Calculated properties

[optB88-vdW//rev-vdW-DF2] the reaction HCOOH* + Cl* → HCOO* + HCl* on Mo(110) precovered with 5.3 Cl per nm², 1.12 nm² cell (remark: the same calculation in rev-vdW-DF2 missed its lab check on clean surfaces' barriers; the layer rearranges into a higher form than its reference, and a lower one may exist; only an estimate, as no saddle converged): activation energy relative to the separately adsorbed reactants = 0.95 eV
[ωB97M-V//ωB97X-D3(BJ)] the gas-phase dissociation GeEt3Cl⁺ → GeEt3⁺ + Cl (remark: not checked against measurements): energy of dissociation at 0 K = 1.73 eV
[rev-vdW-DF2] amorphous SiO2 with 4.1 OH per nm², band of the antisymmetric C-H stretch of CH3 bonded to O (4 modes per cell) at the reacting site after the step O-H* + SiPh(OMe)3 → O-SiPh(OMe)2* + MeOH, 1.5 nm² cell (remark: such values missed their lab check in r2SCAN+rVV10; one small patch, and a learned potential made the glass; the product may have lower forms): mean harmonic wavenumber weighted by IR intensity = 3007 cm-1
[PBEsol ΔSCF on r2SCAN geometries] beta-Ga2O3, nearest-neighbor Cl_O–C_O pair, charge +1, on the O site with 3 Ga at 1.84 to 1.94 Å, atom: Ga with 4 O at 1.93 to 2.32 Å, 1 C at 1.95 Å and 1 Cl at 2.42 Å, 1.9 Å from the defect (remark: such values missed their lab check, which had only other elements): gallium 2p core-electron binding energy minus its value at the same site in the defect-free lattice = 0.16 eV, Ga 2p binding energy minus its site-averaged value in the defect-free lattice = 0.09 eV
[a collision-limit estimate on r2SCAN-D4//PBE0-D3(BJ)] the gas-phase reaction SbMe2(NMe2) → SbMe2 + NMe2 (remark: not checked against measurements): log10 of an upper bound on the high-pressure rate constant in s⁻¹ at 200 °C = -2.4, log10 of an upper bound on the high-pressure rate constant in s⁻¹ at 300 °C = 1.3, log10 of an upper bound on the high-pressure rate constant in s⁻¹ at 400 °C = 3.9
[r2SCAN meta-GGA] amorphous InGaZnO4 of low density (4.75 g/cm³), O atom (bonded to 2 In and 2 Ga; 3.13 Å from the defect) at an O vacancy holding two H (charge 0; as two H on metals; the missing O was bonded to 1 In, 1 Ga and 1 Zn; nearest metals Ga at 2.0 Å, Zn at 2.2 Å, In at 2.2 Å, Ga at 3.0 Å and Zn at 3.7 Å) (remark: not checked against measurements; a learned potential made the glass; with the core hole its sign may differ): O 1s binding energy shift in the initial-state approximation, relative to the O mean in the pristine film = 0.34 eV, initial-state O 1s core-level binding energy shift relative to the same atom in the defect-free structure = -0.01 eV
[optB88-vdW//PBE0-D3(BJ)] gas-phase reaction cyclo[CH(CH3)CH2CH2CH2CH2CH2] → cyclo[C(CH3)CH2CH2CH2CH2CH2] + H (remark: not checked against measurements): heat of reaction, ΔH, at 298 K = 391.2 kJ/mol
[DFT-LDA] polar orthorhombic (Pca21) Hf0.5Zr0.5O2 with Ga on 6.25% of the cation sites and Ta on 6.25% of the cation sites, stress-free, one quasi-random Hf14Zr14Ga2Ta2O64 cell, single domain, axis 1 the long one and 3 along the polarization as counted from fluorite (remark: not checked against measurements): piezoelectric strain constant d33 = -2.8 pm/V, piezoelectric strain constant d31 = -2.9 pm/V, piezoelectric strain constant d32 = -2.2 pm/V, piezoelectric strain constant d15 = -2.8 pm/V, piezoelectric strain constant d24 = 10.0 pm/V, d33,f (clamped film, along c) = -4.42 pm/V
[harmonic transition-state theory on r2SCAN+rVV10//rev-vdW-DF2] CCHCHCC* → CHCHCC* + C* on Al/Ir-terminated IrAl(110) (remark: the same calculation in rev-vdW-DF2 missed its lab check on barriers; the barrier may be too low, as DFT didn't follow the whole path): log10(k_f/s⁻¹) at 200 °C = -5.7, log10(k_f/s⁻¹) at 300 °C = -2.4, log10(k_f/s⁻¹) at 400 °C = 0.0, lg(k_rev/s⁻¹) at 300 °C, site-normalised, unit coverages = 3.5
[RPBE on r2SCAN+rVV10 geometries] single chromium atom on free-standing graphene with a C monovacancy under a 4% biaxial tensile strain (remark: not checked against measurements; leaving the opening costs more): barrier to cross the sheet from its landing position = 1.94 eV
[rev-vdW-DF2] alpha-phase Al2O3 with a clean exposed (0001) plane, ordered monolayer of the sulfonic acid C12H26O3S (R-SO3H → RSO3* + H*, R = dodecyl, H* on a surface anion), 3.41 molecules per square nanometre, with 2 in the computational cell (remark: not checked against measurements): monolayer formation energy per molecule from the uncoated substrate and the vapor (negative values favorable) = -3.82 eV, monolayer formation energy per unit area from the uncoated surface and the gas (negative if favourable) = -13.0 eV/nm²
[LAK on r2SCAN geometries] non-crystalline Ga-Zn oxide of metal composition Ga:Zn = 1:2, Ga atom (bonded to 4 O at 1.83 to 1.88 Å) (the highest in coupling of 3 such), sample 2, generated by quenching, no defect introduced (remark: such values missed their lab check; a learned potential made the glass): C_Q(⁷¹Ga) = 20.0 MHz
[LAK on r2SCAN geometries] amorphous In-Ga-Zn oxide (In:Ga:Zn = 3:2:1), Ga atom (neighbours O at 1.81, 1.85, 1.90 and 1.90 Å; nearest metal In at 2.95 Å; 3.76 Å from the defect) at an O vacancy (charge +2; the missing O was bonded to 2 In and 2 Ga; nearest metals In at 2.2 Å, Ga at 2.2 Å, Ga at 2.3 Å, In at 2.4 Å and In at 3.0 Å) (remark: such values missed their lab check; a learned potential made the glass; includes a lasting rearrangement of the glass): C_Q(⁷¹Ga) = 19.2 MHz, asymmetry parameter η of the electric field gradient tensor = 0.29
[HSE06 hybrid DFT] an O vacancy in a stack of monoclinic ZrO2(010) between TiN(001) electrodes with 5.5 more O per nm², 6.7 Å from the electrode's outer plane at interface 1, in the monoclinic ZrO2, at a site bonded to 3 Zr, 9.2×10¹³ per cm² (remark: one site in one model): stable charge state for E_F at the electrode Fermi level = 2 e, number of electrons the electrode gains from the defect, from Bader analysis = 0.76, shortest Zr–Zr interatomic distance across the vacancy = 3.60 Å
[HSE06 hybrid DFT] diamond cubic Si in Fd-3m, interstitial Nb, in its lowest form at each charge: change in defect formation energy at -1.5% volumetric strain under hydrostatic deformation, charge state +2, Fermi level at the VBM = 114 meV, change in defect formation energy at +1.5% volumetric strain under hydrostatic deformation, charge state +2, Fermi level at the VBM = -108 meV, formation energy shift for q = +2 at E_F = E_V under -2% in-plane biaxial strain on (001), energetically preferred orientation = 382 meV, formation energy shift for q = +2 at E_F = E_V under +2% in-plane biaxial strain on (001), energetically preferred orientation = 156 meV, change in defect formation energy at -1% strain under uniaxial stress along [110] for charge state +2, most favorable orientation, Fermi level at the VBM = 190 meV, change in defect formation energy at +1% strain under uniaxial stress along [110] for charge state +2, most favorable orientation, Fermi level at the VBM = 34 meV
[r2SCAN+rVV10//rev-vdW-DF2] elementary step CH2* + O* → CH* + OH* on Ru(10-11) (remark: the same calculation in rev-vdW-DF2 missed its lab check): activation energy relative to the separately adsorbed reactants = 1.13 eV